1. tetragonal La2Be2SiO7 (space group P-42_1m): r2SCAN, at 300 K with vibrations V(300 K) from r2SCAN with phonon contributions 11.93 A^3/atom